{"compound": "InGaZnO4 in the amorphous phase", "system": "Ga atom (bonded to 4 O and 1 H; to 4 O without the defect; 1.87 Å from the defect) at interstitial H (charge -1; as H on metal; nearest metals Ga at 1.9 Å, In at 1.9 Å, Ga at 3.2 Å, Ga at 3.2 Å and Ga at 3.4 Å)", "method": "r²SCAN", "remark": "such values missed their lab check; a learned potential made the glass; usually not the lowest form at this charge; includes a lasting rearrangement of the glass", "quadrupole coupling C_Q of ⁷¹Ga [MHz]": -13.9, "field-gradient asymmetry η": 0.51}